Computed values

Q: What does DFT (r2SCAN) give for YScSeS (R3m)?
A: The ε_2^inter(0.5 eV) is 52, the ε_2^inter(0.75 eV) is 58, the ε_2^inter(1 eV) is 31, the ε_2^inter(1.25 eV) is 21, the ε_2^inter(1.5 eV) is 18 and the ε_2^inter(2 eV) is 11.

Task: estimate the r2SCAN+rVV10 result for C26H22N6 (P-1).
Answer: m*_DOS (electrons) 7.1 m0, effective DOS N_c (T = 300 K) 4.7e+20 per cm³, spacing of the two lowest CBs 1.09 eV, hole effective mass m_p* 4.0 m0, hole DOS effective mass 4.4 m0 and N_V (300 K) 2.3e+20 per cm³